Calculations on the Ge_P defect (next to 2 Al and 2 Ga) in Al3GaN2P2 (space group Pm, No. 6) (1 in 8) with DFT (PBE) yield a lattice constant a of 5.761 Å, a lattice constant b of 3.440 Å, a lattice constant c of 6.180 Å, a mean distance from the doped site to its 4 nearest neighbours of 2.422 Å and a change in volume per atom of 0.663 %. With MACE-MPA-0 (machine-learned potential), we obtain for the Cu_Ni defect in Co2NiSiGe (space group P-6m2, No. 187) (under +1.5% of biaxial strain in the (0001) plane (on the ordered crystal's own axes), 1 in 6) a substitution energy of 0.91 eV. With DFT (PBEsol), we obtain for the H_i^{0} defect in La2Sb (space group I4/mmm, No. 139) (30-atom cell) a density of states within about 0.4 eV of the Fermi level of 1.065 states/eV per atom. With r2SCAN meta-GGA, we obtain for a 2D sheet of Sn2GeSSe5 (remark: doubtful) an electron affinity of 5.50 eV. Calculations on an AlLaH6(11-20) slab (space group R-3m, No. 166) (16.1 Å film) with HSE06@PBE yield an ionization energy of 5.89 eV. Calculations on Pd4As3PBr4 (space group P1, No. 1) with DFT (PBEsol) (remark: doubtful: it includes the strain energy of another functional's geometry) yield an energy of formation of -0.22 eV/atom. Calculations on a slab cut parallel to the (100) plane of Au3K2 (about 7 Å thick, with Ag for the outermost Au) with DFT (PBEsol) yield a calculated band gap of 0.00 eV. Calculations on a 2D sheet of PtSnSe4 (space group C2/m, No. 12) (2 layers) with DFT-LDA yield an electron affinity of 4.88 eV. With HSE06@PBE, we obtain for an AlGaInAs3(11-20) slab (space group P3m1, No. 156) (8.2 Å film) an ionization energy of 5.47 eV. Calculations on a t-ZrO2(100) slab (7.2 Å film) with DFT (PBE) yield an ionization energy of 5.84 eV. Calculations on the (100) surface of Sn3Se2Te (space group Immm) (6.5 Å film) with DFT-LDA (remark: doubtful: it includes the strain energy of another functional's geometry) yield a surface energy of 0.58 J/m2. With DFT-LDA, we obtain for a PtNi(10-10) slab (space group R-3m, No. 166) (6.2 Å film) a surface energy of 2.46 J/m2.